Simulation summary

Calculations on a Ga atom (bonded to 6 O at 1.92 to 2.22 Å) in amorphous-phase InGaZnO4 (quenched structure 6, no defects) with HSE06 on r2SCAN geometries (remark: such values missed their lab check; a learned potential made the glass) yield a NQCC C_Q for Ga-71 of 12.5 MHz.
With r2SCAN with semicore states, we obtain for a Ga atom (bonded to 4 O at 1.79 to 1.87 Å) in amorphous GaZnO_x (Ga/Zn = 5/1) (quenched structure 2, no defects) (remark: such values missed their lab check; a learned potential made the glass) a NQCC C_Q for Ga-71 of -20.2 MHz.
Calculations on a Ga atom (bonded to 5 O; 3.71 Å from the defect) at an O vacancy (charge 0; the missing O was bonded to 3 Ga; nearest metals Ga at 1.5 Å, Ga at 1.6 Å, Ga at 2.5 Å, Ga at 3.3 Å and Ga at 3.3 Å) in amorphous-phase Ga2O3 with r²SCAN (remark: such values missed their lab check; a learned potential made the glass) yield a NQCC C_Q for Ga-71 of -25.5 MHz and a η (EFG) of 0.33.